Within r2SCAN, MoNi4Pd2Zn (P-4m2) is found to have a calculated band gap of 0.00 eV.

tetragonal Sc5In3 (I4/mmm) was studied in MACE-MPA-0 (machine-learned potential), where its shear modulus (Hill average) equals 35.93 GPa, its Young's modulus (Hill average) equals 89.77 GPa, its energy relative to the P4/mmm structure equals -18.76 meV/atom, its Poisson's ratio (Hill average) equals 0.249, its longitudinal speed of sound in a polycrystal equals 4.596 km/s and its transverse speed of sound in a polycrystal equals 2.657 km/s.

tetragonal UNi2B2C (I4/mmm) (uniaxially strained by +2.25% along [110]) was studied in LDA, where its net magnetic moment equals 0.00 μB/atom.

monoclinic CBr4 (tetrabromomethane) (C2/c) (at a pressure of 8 GPa) was studied in revTPSS, where its hole mass (harmonic mean over directions) equals 1.766 m_e.

rhombohedral Cd2Zn5Te7 (R3m) was studied in bond-order (force field), where its shear modulus (Hill average) equals 18.31 GPa, its Young's modulus (Hill average) equals 48.58 GPa, its elastic constant C11 equals 67.05 GPa, its elastic constant C12 equals 34.46 GPa, its elastic constant C13 equals 33.59 GPa and its elastic constant C33 equals 85.69 GPa.

Within PBEsol, rhombohedral ordered Cd0.25Hg0.75S0.75Te0.25 (R3m) is found to have a formation energy of -0.24 eV/atom.

tetragonal MnFeNi4Ga2 (P4/mmm) was studied in r2SCAN, where its volume equals 11.8 Å³/atom.

Within PBEsol, orthorhombic Y4Al5Zn (Amm2) (uniaxially strained by -0.5% along [100]) is found to have a density of states within about 0.2 eV of the Fermi level of 0.784 states/eV per atom, an energy relative to the unstrained cell of 0.246 meV/atom and a uniaxial stress, positive in tension of -0.639 GPa.

wurtzite indium mononitride (+2.25% (0001) biaxial strain, out-of-plane dimension fixed) was studied in r2SCAN (remark: doubtful: two programs disagree under PBEsol), where its energy relative to the unstrained cell equals 14.87 meV/atom.

Within PBEsol, tetragonal V2PdAu (P4/mmm) is found to have a volume of 14.2 Å³/atom.

Within HSE06, rhombohedral LiAlS2 (lithium aluminum disulfide) (R-3m) is found to have a mean electron effective mass of 0.50 m_e.

Within HISS+SOC, tetragonal ScTa2In4 (I4/mmm) is found to have a density of states within about 0.2 eV of the Fermi level of 0.314 states/eV per atom.

Within SevenNet-0 (machine-learned potential), trigonal Ni2AgCu2In (P3m1) is found to have a formation energy of 0.06 eV/atom.

monoclinic K2GeBr3Cl2I (Cm) was studied in PET-OMat-S (machine-learned potential) (remark: without LO-TO splitting), where its highest zone-center phonon frequency equals 267 cm-1.

Within CHGNet 0.3.0+D3(BJ) (machine-learned potential), urea (CH4N2O) (P-42_1m) (at a pressure of 2 GPa) is found to have a lowest optical phonon at the zone centre (negative if imaginary) of -65.21 cm⁻¹.

Cd4Zn2Se5Te (P3m1) was studied in PBE0, where its volume equals 27.9 Å³/atom.